LMBJ run on chalcopyrite-type zinc silicon phosphide, Rh incorporated on the Si sublattice, with 12.5% rhodium finished: net spin moment of the cell = 1 μB, largest spin moment on one atom = 0.365 μB
DFT-PBEsol run on Ba3MnSn2O9 (#164), neutral Sn vacancy, calculated in a cell of 30 atoms (remark: doubtful: the moment doesn't fit the electron count, so bands are partly filled on this k-mesh) finished: net spin moment of the cell = 4.62 μB, largest spin moment on one atom = 2.248 μB
TASK run on Ba2MnAs2O8 (P-1), neutral O vacancy (site 2 of 4), 26-atom cell finished: net spin moment of the cell = 10 μB, largest spin moment on one atom = 4.617 μB
HSE06+D3(BJ) run on HfVS4 (P-3m1), In substituting for V, 1 in 6 finished: net spin moment of the cell = 4.009 μB, largest spin moment on one atom = 1.353 μB
LAK run on In3Ga5P7Sb (Pm), Ti substituting for In (site 2 of 3), 1 in 6 finished: net spin moment of the cell = 1 μB, largest spin moment on one atom = 0.807 μB
DFT (r2SCAN) run on SrSbO2Cl (#63), neutral Sb vacancy, calculated in a cell of 30 atoms finished: net spin moment of the cell = 1 μB, largest spin moment on one atom = 0.127 μB
vdW-DF-C09 run on NbVO5 (#62), Hf incorporated on the vanadium sublattice, 1 out of 4 (remark: doubtful) finished: net spin moment of the cell = 0.498 μB, largest spin moment on one atom = 0.056 μB
DFT (r2SCAN) run on GdScO3 (gadolinium scandate) (#62), Rh incorporated on the Gd sublattice, 1 out of 8 finished: net spin moment of the cell = 49 μB, largest spin moment on one atom = 6.753 μB